Simulation summary

With GGA-PBEsol, we obtain for ScInNa₂SeS₃ in Pm, monoclinic a hole mass (harmonic mean over directions) of 0.480 m_e, a shear modulus (Hill average) of 29.66 GPa, a Young's modulus (Hill average) of 74.26 GPa, a Poisson's ratio (Hill average) of 0.252 and a longitudinal speed of sound in a polycrystal of 4.872 km/s. Calculations on ordered Al₀.₂₅Ga₀.₇₅P in Amm2, orthorhombic with GGA-PBEsol yield a static dielectric constant of 11.6. Calculations on CuAcSO₆ in P312, trigonal with GGA-PBEsol yield a volume of 12.1 Å³ per atom. With r²SCAN, we obtain for MgCaSe₂ in Cmcm, orthorhombic a formation energy of -1.81 eV per atom.